According to MACE-MPA-0 (machine-learned potential), Ni6HfAs in P4/mmm has a lowest optical-branch frequency at the BZ center (negative for an imaginary mode) of 101.1 cm-1. According to TPSS, Ag3K2Br5 in C2/m (remark: doubtful: it includes the strain energy of another functional's geometry) has a formation energy per atom of -0.92 eV atom⁻¹. At the GGA-PBEsol level, Bi2SO6 in Cmce (remark: doubtful) shows a CBM effective mass of 0.89 mₑ. At the optB86b-vdW level, Mo2C in Pnma shows a density of states N(E) averaged over approximately E_F ± 0.4 eV of 0.517 states/eV per atom.